Computed values

tetragonal CrMoO6 in P4mm
functional: MACE-MPA-0 (machine-learned potential)
lowest zone-center optical phonon frequency (negative if imaginary): -215.0 cm-1